First-principles data

PBE+D3(BJ) predicts that MgZnSe<sub>2</sub>(11-20) surface [P3m1] (6.2 Å film) (remark: doubtful: it includes the strain energy of another functional's geometry) has a surface energy of 0.6 J/m².

In the lab, LaOCl (P4/nmm) shows a = 4.109, c = 6.865 Å (PbFCl type) and a density of 5.41 g/cm³. DFT-PBE gives tetragonal LaOCl a lattice constant a of 4.132 Å, a lattice constant c of 6.995 Å, a density of 5.293 g/cm³, a mean distance to the nearest neighbour of 2.664 Å and a shortest distance between two atoms of 2.396 Å.

DFT-PBEsol predicts that a neutral H monovacancy (site 2 of 2) in NaLi<sub>3</sub>H<sub>8</sub>N<sub>4</sub> [I-4] (32-atom cell) has a mean outward shift of the defect site's first shell of neighbours of 0.228 Å and a largest shift of a host atom of 0.291 Å.

MACE-MPA-0 (machine-learned potential) gives NaAlSi(1 0 0) surface [P4/nmm] (8.1 Å film) a surface energy of 0.7 J/m².

DFT-PBE predicts that Mg3ZnGe2Si2N8 [P1] has a density of 4.130 g/cm³, a mean distance to the nearest neighbour of 1.868 Å, a lattice constant a of 5.134 Å, a lattice constant b of 5.409 Å, a lattice constant c of 6.542 Å and a mean distance from Mg to its 4 nearest neighbours of 2.106 Å.

DFT-PBEsol predicts that Ba<sub>3</sub>Ta<sub>2</sub>O<sub>8</sub> [R-3m] has an energy of formation of -3.0 eV per atom.

DFT (LDA) predicts that MnBi2Se2Te2 [R3m] has a calculated band gap of 0.5 eV.

PBE+D3(BJ) predicts that a 2D form of TaNbS<sub>2</sub>Se<sub>2</sub> [Cm] (1 layer) has a calculated band gap of 0.0 eV.